a-SiO2 slab with 4.1 surface OH per nm², reaction O-H* + MoCp2H2 → O-MoH(C5H5)2* + H2 (MoCp2H2 = bis(cyclopentadienyl)dihydridomolybdenum), slab cell with a surface area of 1.45 nm² by ωB97M-V//r2SCAN+rVV10 (remark: not checked against measurements; one patch of a glass that a learned potential made; the reference surface relaxed to a lower form; the slab has a lower form; the surface rearranged as it relaxed) -> energy of the adsorbed products relative to the separated reactants -1.00 eV, reaction energy between isolated reactants and isolated products -0.92 eV, desorption energy of the gaseous by-product 0.08 eV
gas-phase reaction CH2C(NH2)NH2 → CH2C(NH)NH2 + H by r2SCAN+rVV10//PBE0-D3(BJ) -> molar enthalpy of reaction at 298 K 337.8 kJ mol⁻¹